DFT results

- short-circuited Mo(110)/Hf0.5Zr0.5O2(001)/Mo(110) capacitor with a polar Pca2_1 film, 8 cation planes thick, ordered alloy, bcc Mo strained to fit the film, abrupt single-domain model, polarization counted from cubic fluorite, with Sr in place of all the outermost cations and 1 O removed for each outermost cation at its top interface, polarized away from the top interface: PBEsol on r²SCAN+rVV10 geometries (remark: not checked against measurements) out-of-plane electric field in the film (negative when opposite to the polarization) -3.9 MV/cm
- single Co adatom at an A step (with a square microfacet) of Ru(0001): transition-state theory on RPBE with PBEsol's prefactor (remark: the same calculation in r2SCAN+rVV10 missed its lab check on barriers) hop frequency per pathway along the bottom of the step at 25 °C 0.95 s⁻¹, hop frequency per pathway along the bottom of the step at 100 °C 370 s⁻¹, hop frequency per pathway along the bottom of the step at 250 °C 340000 s⁻¹, hop frequency per pathway along the bottom of the step at 400 °C 1.5e+07 s⁻¹
- amorphous Si3N4 functionalized with NH2 (4.3/nm²) and NH (4.3/nm²), etch step (*N)3SiF + HCl(g) → (*N)2SiClF + *NH (HCl breaking the Si-N back bond), site: Si, initial bonds: F 1.60 Å, N 1.73 Å, N 1.76 Å, N 1.78 Å, bond broken: 1.73 Å, cell area: 1.16 nm²: RPBE//r²SCAN+rVV10 (remark: r2SCAN+rVV10 missed its lab check on barriers; a higher saddle may lie on the way; a lower path may exist; a proton is already shared or passed in the adsorbed state; its edge-sharing tetrahedra may be unusually reactive; one patch of a glass that a learned potential made; one site of one small amorphous model; the surface is metastable, as it has a lower form) activation barrier relative to the adsorbed reactants 1.41 eV
- bare (100)-oriented silicon surface with asymmetric dimers in a primitive (2×2) pattern, surface Si atom (bonded to 3 Si, and to Cl and W of the adsorbate; 0.6 Å below the adsorbate-free surface's top heavy atom; one of 2 alike) beside reacted WCl5 (split into Cl3W (on Si) and 2 × Cl (on Si)), adsorbate coverage of 0.85 per nm²: HSE06 ΔSCF on r²SCAN+rVV10 geometries (remark: its lab check passed, but had no case like this; other products may be lower) Si 2p3/2 BE (vs. E_vac of the adsorbate-free surface, one-point calibration to experiment) 105.26 eV, Si 2p3/2 chemical shift referenced to the substrate's own Si 2p3/2 line 0.97 eV